Simulation summary

| Formula | Symmetry | Method | Result |
|---|---|---|---|
| La3Ir2B2N3 | #139 | PBEsol with spin–orbit coupling | phonon energy at 50% accumulation of the 77 K electrical resistivity 15 meV |
| ilmenite-type calcium metastannate | - | r2SCAN meta-GGA | most intense Raman peak 624 cm^-1; integrated intensity of the strongest Raman line as a percentage of the total 56; differential Raman cross section per unit volume of the strongest line 140 ×10⁻⁹ per cm per sr; differential Raman cross section per unit volume summed over all lines 250 ×10⁻⁹ per cm per sr; isotropic average of the electronic dielectric tensor 3.58 |